Formula, Space group, Case, Method, Result
In5Ga2P3As4, No. 160, -, DFT-HSE06, computed band-gap energy 0.6 eV
Mg5S4Se, I4/mmm, -, PET-OMAD-S (machine-learned potential), stiffness matrix element C44 48.98 GPa; Poisson's ratio from the Hill-averaged bulk and shear moduli 0.216; vL (polycrystal) 6.707 km s⁻¹; transverse acoustic velocity vT in polycrystalline form 4.038 km s⁻¹; θD from the mean sound velocity 507.5 K
MgMn3Se2Te2, No. 156, at 8 GPa, DFT-HSE06, density of states within about 0.2 eV of the Fermi energy 0.269 states/eV per atom; spin polarization near the Fermi level 53.78 %; largest on-site spin moment 4.245 μB
Sc6In3PN2, No. 12, -, DFT (LDA), density of states within about 0.4 eV of the Fermi energy 0.481 states/eV per atom
Ga2LuAlS6, R3, -, DFT (LDA), formation enthalpy -1.1 eV/atom
Lu2ScInN4, No. 123, -, DFT-HSE06, computed Eg^dir 1.105 eV
Ca3Hg2Ga, No. 123, on the lattice of Ca3Ag2Ga, DFT-HSE06, computed band-gap energy 0.0 eV
ScZrS, No. 129, -, DFT-PBEsol, volume per atom 20 A^3/atom
LuInB2O6, No. 148, -, PET-OMAD-S (machine-learned potential), shear modulus (VRH average) 55.62 GPa; VRH-averaged elastic modulus E 146.8 GPa; highest Gamma-point phonon wavenumber of the calculated cell 1193 cm^-1; mixing energy relative to LuBO3 and InBO3 in the R-3c structure 1.283 meV atom⁻¹; Poisson's ratio from the Hill-averaged bulk and shear moduli 0.320; vL (polycrystal) 5.850 km s⁻¹
InAl2P3, P3m1, at 1 GPa, DFT-HSE06, computed band-gap energy 1.9 eV
ZrPtAl, P63/mmc, -, r2SCAN+SOC, volume per atom 17 A^3/atom
Cu2FeI4, No. 121, -, TASK, largest on-site spin moment 3.487 μB